Simulation summary

## fcc Co, point defect Ga_Co
RPBE results
local moment of the impurity atom: -0.1 Bohr magnetons
difference in total spin moment between the defective and perfect supercells, M(defect) − M(perfect): -2.8 Bohr magnetons